Within r2SCAN+rVV10, P63/mmc Ti(10-10) on P2/c GdTaO4(010) is found to have a shortest distance across of 2.01 Å and an interface dipole of -0.27 eV.

the cubic Ir (111)/trigonal Se (10-10) interface was studied in r2SCAN+rVV10, where its shortest distance across equals 2.39 Å and its interface dipole equals 0.58 eV.

the cubic TiW (110) [bcc (110)]/tetragonal La2O2Te (103) interface was studied in r2SCAN+rVV10, where its shortest distance across equals 1.96 Å and its interface dipole equals 2.17 eV.

the cubic ScNi2 (100)/monoclinic HgCdO2 (11-1) interface was studied in r2SCAN+rVV10, where its shortest distance across equals 1.86 Å and its interface dipole equals -1.07 eV.

Within r2SCAN+rVV10, the cubic Ge (111)/trigonal Sm2O2S (0001) interface is found to have a shortest distance across of 2.99 Å.

Within r2SCAN+rVV10, the hexagonal Cr2AlC (0001)/rhombohedral La4Ti3O12 (0001) interface is found to have a shortest distance across of 2.02 Å and an interface dipole of 2.57 eV.

the tetragonal Nb4O5 (201)/hexagonal Al5C3N (0001) interface was studied in r2SCAN+rVV10, where its shortest distance across equals 1.79 Å and its interface dipole equals 0.50 eV.

Within r2SCAN+rVV10, the cubic Cr3Si (111)/monoclinic CaGa4O7 (100) interface is found to have a shortest distance across of 1.85 Å and an interface dipole of -0.36 eV.

the orthorhombic Ga (100)/orthorhombic GeS (100) interface was studied in r2SCAN+rVV10, where its shortest distance across equals 2.75 Å and its interface dipole equals 0.11 eV.

the hexagonal Pt2B (0001)/tetragonal Cu2CdSnTe4 (101) interface was studied in r2SCAN+rVV10, where its shortest distance across equals 2.62 Å and its interface dipole equals 0.79 eV.

the tetragonal MoSi2 (001)/cubic ZrOS (110) interface was studied in r2SCAN+rVV10, where its shortest distance across equals 1.75 Å and its interface dipole equals 0.29 eV.

Within r2SCAN+rVV10, the tetragonal CuMnAs (100)/monoclinic InNbO4 (11-1) interface is found to have a shortest distance across of 2.04 Å and an interface dipole of 0.05 eV.

Within r2SCAN+rVV10, P63/mmc C(0001) on P63/mmc BN(0001) is found to have a shortest distance across of 3.35 Å and an interface dipole of -0.08 eV.

Within r2SCAN+rVV10, the hexagonal Ru (10-10)/orthorhombic ZrO2 (100) interface is found to have a shortest distance across of 1.99 Å and an interface dipole of 0.18 eV.

Within r2SCAN+rVV10, the cubic Co2FeAl (100)/orthorhombic AlInN2 (100) [wurtzite (11-20)] interface is found to have a shortest distance across of 1.89 Å and an interface dipole of -0.40 eV.

the tetragonal SrGa4 (112)/tetragonal SnO (001) interface was studied in r2SCAN+rVV10, where its shortest distance across equals 2.76 Å and its interface dipole equals -0.05 eV.